First-principles data

compound  space group  experiment  functional  formation energy [eV per atom]
BaHf6N9  P-31m  -  r²SCAN  -1.69
MgTiN2  Pnma  -  r²SCAN  -1.53
GeSb8Te  Cm  -  r²SCAN+D4  0.01
Y(AsF6)(BF4)2  P2_1/m  -  r²SCAN  -3.11
Pd5SnP  P4/mmm  -  r²SCAN  -0.55
K2Ba5Mg4Mn8As12  I4/mmm  -  r²SCAN+rVV10  -0.97
bismuth selenide (Bi2Se3)  Pmmn  Bi2Se3 (R-3m): formation enthalpy = -33.45 kcal/mol (298 K, thermochemical measurement)  r²SCAN+rVV10  -0.28
TiSiTe4  Cmc2_1  -  r²SCAN+rVV10  -0.41
KCu2PS4  Pmn2_1  -  r²SCAN  -0.58
hafnium titanium nitride HfTi2N3  C2/c  -  r²SCAN  -1.90
magnesium metavanadate (MgV2O6)  Pbca  MgV2O6 (C2/m): formation enthalpy = -2208.3 kJ/mol (298 K)  r²SCAN+U  -2.54
thallium gallium arsenide TlGa12As13  R3  -  r²SCAN  -0.41